Calculated properties

Formula & Symmetry & Theory & Crystal density [g/cc] & Energy relative to the most stable decomposition products [meV/atom] \\
\hline
Li2Al2VO5 & C2/m & r²SCAN+U & 3.89 & 36 \\